{"compound": "low-density non-crystalline InGaZnO4 (mass density 5.53 g/cm³)", "system": "In atom (with a share of the trapped electrons; neighbours O at 2.12, 2.26, 2.29 and 2.48 Å; nearest metal In at 2.89 Å; 1.85 Å from the defect) at an O vacancy (charge 0; the missing O was bonded to 2 In and 1 Ga; nearest metals In at 1.9 Å, In at 2.0 Å, Ga at 2.9 Å, Zn at 3.9 Å and Zn at 4.0 Å)", "method": "r2SCAN ΔSCF", "remark": "not checked against measurements; a learned potential made the glass", "core-level In 3d binding-energy shift (relative to its element's mean in the defect-free film) [eV]": -0.07}